Calculated properties

HgNi4O5 [P63/mmc] / r2SCAN+U / net moment 0.00 μB per atom
cubic Bi3Ni3O11 [No. 201] / DFT (r2SCAN) (remark: the magnetic order is undecided) / net moment 0.06 μB per atom
LaAsSe [C2/m] / r2SCAN+rVV10 / net moment 0.00 μB per atom
orthorhombic Ta3C [No. 71] / DFT (r2SCAN) / net moment 0.00 μB per atom
tetragonal Ni2WO5 [No. 99] / r2SCAN+U / net moment 0.00 μB per atom
monoclinic LiLa4ScTiO10 [No. 4] / DFT (r2SCAN) / net moment 0.00 μB per atom
TaV3Al12 [P42/mnm] / DFT (PBEsol) / net moment 0.00 μB per atom
monoclinic Ba3Sn3Bi4 [No. 10] / DFT (r2SCAN) / net moment 0.00 μB per atom
triclinic RuV2O5 [No. 2] / hybrid DFT (HSE06) / net moment 0.25 μB per atom
monoclinic Ba11Fe6O8(AsO3)2(AsO4)6 [No. 5] / DFT (r2SCAN) / net moment 0.00 μB per atom
orthorhombic V2FeIr [No. 47] / DFT (r2SCAN) (remark: the magnetic order is undecided) / net moment 0.70 μB per atom
hexagonal NiAlSi [No. 189] / DFT (r2SCAN) / net moment 0.00 μB per atom
cubic Mn3Co4Al [No. 229] / DFT (r2SCAN) / net moment 1.51 μB per atom
hexagonal Nb2VN3 [No. 187] / DFT (r2SCAN) / net moment 0.00 μB per atom
MgFe3Cu2Al4 [P4/mmm] / rev-vdW-DF2 (remark: the magnetic order is undecided) / net moment 0.14 μB per atom
CuCoB2O5 [P21/c] / r2SCAN+U / net moment 0.22 μB per atom
rhombohedral Y2Mg2O5 [No. 155] / DFT (r2SCAN) / net moment 0.00 μB per atom
Li2FeF4 [I41/amd] / r2SCAN+U (remark: the magnetic order is undecided) / net moment 0.57 μB per atom
trigonal MnV5Te6 [No. 162] / r2SCAN+rVV10 (remark: the magnetic order is undecided) / net moment 0.17 μB per atom
tetragonal KMnAs [No. 129] / DFT (r2SCAN) / net moment 0.00 μB per atom
orthorhombic Nb8Si [No. 71] / DFT (r2SCAN) / net moment 0.00 μB per atom
Bi2RuO5 [P1] / r2SCAN+rVV10 / net moment 0.00 μB per atom
hexagonal GdScB4 [No. 191] / DFT (r2SCAN) / net moment 1.23 μB per atom
monoclinic Li2Y2FeS5 [No. 11] / DFT (r2SCAN) / net moment 0.00 μB per atom
MoPt2-type CrNi2 [No. 71] / DFT (PBEsol) (remark: the magnetic order is undecided) / net moment 0.00 μB per atom
Mn5CP2 [Pnma] / r2SCAN+rVV10 / net moment 0.00 μB per atom
monoclinic NiCu6Sn [No. 11] / DFT (r2SCAN) / net moment 0.00 μB per atom
AgMn2AlTe4 [I-4] / r2SCAN+rVV10 / net moment 0.00 μB per atom
monoclinic Ga3Al10O17 [No. 8] / DFT (r2SCAN) / net moment 0.00 μB per atom
InSiPS2 [P2] / r2SCAN+rVV10 / net moment 0.00 μB per atom
cubic palladium ditelluride [No. 227] / DFT (r2SCAN) / net moment 0.00 μB per atom
tetragonal BaMn3Se4 [No. 121] / DFT (r2SCAN) / net moment 0.00 μB per atom